formula & space group & functional & result \\
\hline
SrRhF₆ & R3̄ & r²SCAN & electron density of states mass 19 m_e; effective density of conduction states at 300 K 2.1e+21 per cm³; distance to the next conduction band of its spin 2.38 eV; distance to the conduction bottom of the other spin 2.16 eV; hole mass 12 m_e; hole density of states mass 8.9 m_e \\
Sr₂Ag₂NiO₂Se₂ & I4/mmm & r²SCAN & electron density of states mass 0.44 m_e; effective density of conduction states at 300 K 7.4e+18 per cm³; distance to the next conduction band of its spin 0.90 eV; hole mass 0.95 m_e; hole density of states mass 2.7 m_e; effective density of valence states at 300 K 1.1e+20 per cm³ \\
NiV₂Se₄ & P3̄m1 & r²SCAN+rVV10 & electron density of states mass 3.5 m_e; effective density of conduction states at 300 K 1.6e+20 per cm³; distance to the next conduction band of its spin 0.03 eV; hole mass 0.53 m_e; hole density of states mass 1.1 m_e; effective density of valence states at 300 K 3.1e+19 per cm³ \\
RbBa₂IO₆ & R3̄ & r²SCAN & electron density of states mass 0.60 m_e; effective density of conduction states at 300 K 1.2e+19 per cm³; distance to the next conduction band 2.30 eV; hole mass 2.9 m_e; hole density of states mass 5.7 m_e; effective density of valence states at 300 K 3.4e+20 per cm³ \\
BaAu₂O₂ & I4₁/amd & r²SCAN & electron density of states mass 0.38 m_e; effective density of conduction states at 300 K 5.8e+18 per cm³; distance to the next conduction band 0.24 eV; hole mass 1.4 m_e; hole density of states mass 2.1 m_e; effective density of valence states at 300 K 7.5e+19 per cm³ \\
CsInTe2 & C2/c & r²SCAN+rVV10 & electron density of states mass 0.26 m_e; effective density of conduction states at 300 K 3.3e+18 per cm³; distance to the next conduction band 0.10 eV; hole mass 1.0 m_e; hole density of states mass 3.7 m_e; effective density of valence states at 300 K 1.8e+20 per cm³ \\
CsNaFeO3 & Cmcm & r²SCAN+U & electron density of states mass 12 m_e; effective density of conduction states at 300 K 1.1e+21 per cm³; distance to the next conduction band of its spin 0.00 eV; hole mass 6.1 m_e; hole density of states mass 11 m_e; effective density of valence states at 300 K 8.7e+20 per cm³ \\
Y₇ScO₁₂ & C2/c & r²SCAN & electron density of states mass 0.64 m_e; effective density of conduction states at 300 K 1.3e+19 per cm³; distance to the next conduction band 0.49 eV; hole mass 5.0 m_e; hole density of states mass 12 m_e; effective density of valence states at 300 K 1.1e+21 per cm³ \\